NaHg₃ (P6₃/mmc, no. 194), wavelength: 800, thickness: 10 by DFT-PBEsol → b* component in CIE L*a*b* color space -4, C* 4, solar absorptance of a flat surface 29 %, visible light transmittance of a film 10 nm thick 18 %, width of the spectral range with hyperbolic behavior 0.00 eV, ΔR between polarizations at 800 nm 12 points
CaIrSb (F-43m), wavelength: 633, thickness: 10 by DFT-PBEsol → b* component in CIE L*a*b* color space 21, C* 22, solar absorptance of a flat surface 47 %, visible light transmittance of a film 10 nm thick 44 %, width of the spectral range with hyperbolic behavior 0.00 eV, ΔR between polarizations at 633 nm 0 points
MgPd₂Pb (Fm3̄m, no. 225), wavelength: 633, thickness: 10 by DFT-PBEsol → b* component in CIE L*a*b* color space -14, C* 14, solar absorptance of a flat surface 37 %, visible light transmittance of a film 10 nm thick 42 %, width of the spectral range with hyperbolic behavior 0.00 eV, ΔR between polarizations at 633 nm 0 points
Ca₃YTe₄ (Pm3̄m, no. 221), wavelength: 633, thickness: 10 by DFT-r2SCAN → b* component in CIE L*a*b* color space -13, C* 13, solar absorptance of a flat surface 71 %, VLT of a 10 nm film 92 %, width of the spectral range with hyperbolic behavior 0.00 eV
SrZnSb₂ (P4/nmm, no. 129), wavelength: 555, thickness: 10 by DFT-PBEsol → b* component in CIE L*a*b* color space -13, C* 13, solar absorptance of a flat surface 49 %, visible light transmittance of a film 10 nm thick 30 %, width of the spectral range with hyperbolic behavior 1.06 eV, ΔR between polarizations at 555 nm 5 points
SrAu (Pnma, no. 62), wavelength: 633, thickness: 10 by DFT-PBEsol → b* component in CIE L*a*b* color space 8, C* 11, solar absorptance of a flat surface 42 %, visible light transmittance of a film 10 nm thick 48 %, width of the spectral range with hyperbolic behavior 0.00 eV, ΔR between polarizations at 633 nm 14 points
CaPd2Al2 (P4/nmm), wavelength: 633, thickness: 10 by DFT-PBEsol → b* component in CIE L*a*b* color space 13, C* 14, solar absorptance of a flat surface 25 %, visible light transmittance of a film 10 nm thick 43 %, width of the spectral range with hyperbolic behavior 0.00 eV, ΔR between polarizations at 633 nm 15 points
MgCu₂Al (Fm3̄m, no. 225), wavelength: 250, thickness: 10 by DFT-PBEsol → b* component in CIE L*a*b* color space -5, C* 6, solar absorptance of a flat surface 27 %, visible light transmittance of a film 10 nm thick 10 %, width of the spectral range with hyperbolic behavior 0.00 eV, ΔR between polarizations at 250 nm 0 points